Si diffusion along the coincidence interface of Rh(111) with N-terminated TiN(111), matched at 16:13 surface cells, rotated by 13.9°, TiN strained by -0.4% and -0.4% by RPBE (remark: the same calculation in r2SCAN missed its lab check; an idealized interface) => segregation energy from the energetically most favorable site in bulk rhodium (negative if exothermic) -0.21 eV
calcium diffusion along the Σ11 (113)[11̄0] symmetric tilt grain boundary in face-centered cubic rhodium by RPBE (remark: the same calculation in r2SCAN missed its lab check) => segregation energy from the energetically most favorable site in bulk rhodium (negative if exothermic) -0.67 eV